DFT results

Compound  Space group  Method  Remark  Energy of mixing from Hf3S2Se2Te2 and Zr3S2Se2Te2 in the C2/m structure [meV/atom]
HfZr2S2Se2Te2  Cm  PET-OMat-S (machine-learned potential)  doubtful: it includes the strain energy of another functional's geometry  -4.667